Calculated properties

We ran r²SCAN+rVV10 on AsBrO4Te (P21, monoclinic) and found that its formation enthalpy is -1.06 eV/atom.